GaAlO$_{3}$ [Cm, #8], nitrogen at the oxygen position (NO) (next to 3 Ga), 8.33% N by DFT (PBEsol) -> lattice parameter a 12.12 angstrom, unit-cell parameter b 2.992 angstrom, c 5.734 angstrom, ⟨d⟩ from the doped site to its 3 NNs 1.907 angstrom, relative change in mean atomic volume 1.191 %
TaMoS$_{2}$Se$_{2}$ [R3m, #160], phosphorus at the selenium position (PSe) (next to 3 Mo), 1 in 8 by PBE+D3(BJ) -> lattice parameter a 3.293 angstrom, c 35.87 angstrom, ⟨d⟩ from the doped site to its 3 NNs 2.441 angstrom, relative change in mean atomic volume -1.279 %
Zr$_{4}$CN$_{3}$ [P4/mmm, #123], under +2.4% of biaxial strain in the (001) plane by DFT (PBEsol) -> lattice parameter a 4.691 angstrom, c 4.546 angstrom
CuAu-ordered Ga$_{0.5}$Al$_{0.5}$As [P-4m2, #115] by DFT-LDA -> lattice parameter a 3.977 angstrom, c 5.605 angstrom
HfNbAlC [P-3m1, #164], boron at the carbon position (BC) (next to 6 Nb), 1 in 8 by DFT (PBE) -> lattice parameter a 3.206 angstrom, c 14.17 angstrom, ⟨d⟩ from the doped site to its 6 NNs 2.236 angstrom, relative change in mean atomic volume 0.594 %
CdMgZn$_{2}$Se$_{4}$ [P-42m, #111] by DFT (PBE) -> lattice parameter a 5.891 angstrom, c 5.968 angstrom
ordered Sn$_{0.25}$Si$_{0.25}$Ge$_{0.5}$ [Pm, #6] by r2SCAN meta-GGA -> lattice parameter a 7.154 angstrom, unit-cell parameter b 4.129 angstrom, c 10.12 angstrom, angle β between the conventional lattice vectors a and c 90.11 °
ordered PdGe$_{0.5}$Si$_{0.5}$ [Pmc2$_{1}$, #26] by DFT (PBE) -> lattice parameter a 3.498 angstrom, unit-cell parameter b 6.277 angstrom, c 5.765 angstrom, volumetric mass density 8.228 g/cm³, average nearest-neighbor distance 2.483 angstrom, closest atom–atom distance 2.445 angstrom
SnSb$_{2}$S$_{2}$Te$_{2}$ [R-3m, #166] by r2SCAN meta-GGA -> lattice parameter a 4.161 angstrom, c 38.03 angstrom
HfZrSi2O8 [I-4m2], Sb substituting for Si (site 2 of 2), 1 in 6 by DFT (PBEsol) -> lattice parameter a 6.608 angstrom, c 6.099 angstrom, ⟨d⟩ from the doped site to its 4 NNs 1.942 angstrom, relative change in mean atomic volume 2.650 %
ordered In$_{0.75}$Ga$_{0.25}$N [P-42m, #111], lead at the indium position (PbIn) (site 2 of 2), under +0.75% of biaxial strain in the (001) plane, 16.7% Pb by DFT (PBEsol) -> lattice parameter a 4.900 angstrom, c 4.899 angstrom, ⟨d⟩ from the doped site to its 4 NNs 2.231 angstrom, relative change in mean atomic volume 2.132 %
Zr$_{2}$TiN$_{3}$ [P-3m1, #164] by DFT (PBEsol) -> lattice parameter a 3.146 angstrom, c 7.677 angstrom